Computed values

With r²SCAN+U, we obtain for NpTl2Cl6 (P21/c) a number of electrons in occupied 3p states per Cl atom of 5.3 and a mean energy of the filled chlorine 3p states measured from the valence band edge of -1.74 eV.
With r²SCAN+rVV10, we obtain for IrTe6I3 (R-3c) a number of electrons in occupied 5p states per I atom of 5.3 and a mean energy of the filled iodine 5p states measured from the valence band edge of -1.88 eV.
With r²SCAN, we obtain for Mn4ZrAs2 (P42/mnm) a mean Zr Bader volume of 15.4 Å³, a mean Mn Bader volume of 12.3 Å³ and a mean As Bader volume of 20.1 Å³.
With r²SCAN, we obtain for Fe4Hf3P4 (Immm) a mean Fe spin magnetic moment including the spin polarization it induces of 1.97 μB.
With r²SCAN+rVV10, we obtain for COSCl2 (P21/c) a mean atoms-in-molecules (AIM) charge on C of 1.10 e, a mean atoms-in-molecules (AIM) charge on O of -1.16 e, a mean atoms-in-molecules (AIM) charge on S of 0.46 e and a mean atoms-in-molecules (AIM) charge on Cl of -0.20 e.
Calculations on CrPd6Sb (P4/mmm) with r²SCAN yield a shear elastic modulus of 53.4 GPa, a Young's modulus E of 145 GPa, a Poisson coefficient of 0.35, a mass density of 10.9 g/cc, an incompressibility K of 165 GPa and a universal elastic anisotropy index of 0.74.
Calculations on PdSc2Si (Amm2) with r²SCAN yield an average interband contribution to Im(ε) in the 800–2500 nm range of 31.
With r²SCAN, we obtain for BaMn2Al9 (P6/mmm) a slope of ln(magnetic moment) vs. ln(volume) of 1.45 and an incompressibility K of 72.7 GPa.
Calculations on sodium chromium pyrophosphate (P21/c) with r²SCAN+U yield a formation energy relative to the convex hull of 0.0 meV atom⁻¹ and a mass density of 3.28 g/cc.
With r²SCAN, we obtain for ScMgAuSn (Pmmm) a N(EF) of 0.38 per eV per atom.
Calculations on MoTiAgO6 (P1) with r²SCAN yield a number of electrons in occupied 4d states per Ag atom of 9.4, a mean energy of the filled silver 4d states measured from the valence band edge of -2.82 eV, a number of electrons in occupied 3d states per Ti atom of 2.0, a mean energy of the filled titanium 3d states measured from the valence band edge of -3.48 eV, a number of electrons in occupied 4d states per Mo atom of 3.3 and a mean energy of the filled molybdenum 4d states measured from the valence band edge of -4.90 eV.
With r²SCAN shifted to the HSE06 gap, we obtain for Ti2SrO5 (Cmcm) a refractive index along the a axis at 589 nm of 2.23, a refractive index along the b axis at 589 nm of 2.23 and a nc(589 nm) of 2.30.
Calculations on La2LiAsO6 (C2/m) with r²SCAN yield a La quadrupolar coupling magnitude of 31.6 MHz, a highest nuclear quadrupole resonance frequency of lanthanum of 6.32 MHz, an electric field gradient (EFG) Vzz at arsenic nuclei of 0.32 ×10²¹ V/m², an electric field gradient asymmetry η at the arsenic nucleus of 0.94, an As quadrupolar coupling magnitude of 2.42 MHz and a highest nuclear quadrupole resonance frequency of arsenic of 1.38 MHz.
With r²SCAN, we obtain for Na3Tl3OsO8 (C2/m) a formation energy relative to the convex hull of 33 meV atom⁻¹, a cohesion energy of 3.90 eV atom⁻¹, a mass density of 7.65 g/cc and a ΔHf (incl. SOC) of -1.191 eV atom⁻¹.
With r²SCAN, we obtain for NbMoPt6 (Pmm2) a Nb 4d projected DOS at the Fermi level (states/eV per Nb atom) of 0.52, a Mo 4d projected DOS at the Fermi level (states/eV per Mo atom) of 1.14 and a Pt 5d projected DOS at the Fermi level (states/eV per Pt atom) of 0.35.
Calculations on Zn2Rb3F9 (R-3c) with r²SCAN yield a magnetic moment of 0.14 μ_B/atom.
With r²SCAN, we obtain for Sc10Sn3Te3 (P-62m) a plasma frequency of 1.85 eV, an rms Fermi velocity ⟨v_F²⟩^(1/2) of 2.41 ×10⁵ m/s, a ρ0 × λ of 38.9 ×10⁻¹⁶ Ω m², a minimum plasma frequency of 1.60 eV, a Drude plasma energy (maximum over directions) of 2.28 eV and a ρλ product along the best axis of 27.5 ×10⁻¹⁶ Ω m².
Calculations on PtPd2Mg4 (R-3m) with r²SCAN yield a plasma frequency of 5.81 eV, an rms Fermi velocity ⟨v_F²⟩^(1/2) of 7.76 ×10⁵ m/s, a ρ0 × λ of 11.9 ×10⁻¹⁶ Ω m², a minimum plasma frequency of 5.73 eV, a Drude plasma energy (maximum over directions) of 5.85 eV and a ρλ product along the best axis of 11.8 ×10⁻¹⁶ Ω m².
With r²SCAN, we obtain for Ca6AgIn (I4/mmm) a reflectance (λ = 450 nm) of 43 %, a reflectance (λ = 550 nm) of 68 %, a reflectance (λ = 633 nm) of 77 % and a reflectance (λ = 650 nm) of 78 %.
With r²SCAN, we obtain for PdMg5Y (Cmcm) a C_abs/V of a small sphere in water (400–700 nm) of 17 μm²/μm³ and a C_abs/V of a small sphere in water (700–1350 nm) of 2.9 μm²/μm³.
With r²SCAN, we obtain for AlCuRu (Cmmm) a C_abs/V of a small sphere in water (400–700 nm) of 16 μm²/μm³ and a C_abs/V of a small sphere in water (700–1350 nm) of 5.5 μm²/μm³.
Calculations on CaNa4H6 (Cmcm) with r²SCAN yield a conduction-band effective mass along b of 0.35 m₀, a me* along a of 0.91 m₀ and an electron effective mass along c of 2.2 m₀.
Calculations on V2Ho5O12 (P-1) with r²SCAN+U (remark: 4f levels left out) yield a formation energy relative to the convex hull of 7 meV atom⁻¹, a mass density of 7.83 g/cc and a net moment of the non-4f electrons of 0.00 μB per formula unit.
With r²SCAN, we obtain for SnAuSe2 (R-3m) a cell volume per atom of 22.8 Å^3/atom.